Simulation summary

Pt3Sc7 (No. 186) | r2SCAN | calculated band gap with SOC: 0.00 eV
SiTa4Zn (No. 97) | r2SCAN | calculated band gap with SOC: 0.00 eV
CrRh12Pt3 (P4/mmm) | r2SCAN | calculated band gap with SOC: 0.00 eV
Au5Pd5Zn2 (No. 12) | r2SCAN | calculated band gap with SOC: 0.00 eV
Hf4Ni2PSb (No. 6) | r2SCAN | calculated band gap with SOC: 0.00 eV
HfTi2S (Cmcm) | r2SCAN | calculated band gap with SOC: 0.00 eV
Ag4As3SbSr2 (No. 115) | r2SCAN | calculated band gap with SOC: 0.00 eV
Y2MgIr2 (C2/c) | r2SCAN | calculated band gap with SOC: 0.00 eV
GeSn5Te7 (No. 12) | HSE06 | calculated band gap with SOC: 0.00 eV
Au4Ba2CuGa3 (No. 115) | r2SCAN | calculated band gap with SOC: 0.00 eV
Pt2Y4Zn5 (No. 10) | r2SCAN | calculated band gap with SOC: 0.00 eV
HgPPt5 (No. 123) | r2SCAN | calculated band gap with SOC: 0.00 eV
F8VYb2 (No. 2) | r²SCAN+U | calculated band gap with SOC: 0.00 eV
As3C3Hf4Mo2 (No. 15) | r2SCAN | calculated band gap with SOC: 0.00 eV
Au2Sc5Si2 (No. 64) | r2SCAN | calculated band gap with SOC: 0.00 eV
Ba8IrPt2Ag (P2/m) | r2SCAN | calculated band gap with SOC: 0.00 eV
HfInTiZn2 (No. 38) | r2SCAN | calculated band gap with SOC: 0.00 eV
Hf3C2 (R-3m) | r2SCAN | calculated band gap with SOC: 0.00 eV
InPt6Y (No. 123) | r2SCAN | calculated band gap with SOC: 0.00 eV
NiPd3Sn2 (No. 72) | HSE06 | calculated band gap with SOC: 0.00 eV
CaRh2Sb2 (No. 129) | r2SCAN | calculated band gap with SOC: 0.00 eV
CaTeSe2 (P4/mmm) | r²SCAN+rVV10 | calculated band gap with SOC: 0.00 eV
Ba3PdAu3 (Imm2) | r2SCAN | calculated band gap with SOC: 0.00 eV
Pt2Zn (No. 139) | r2SCAN | calculated band gap with SOC: 0.00 eV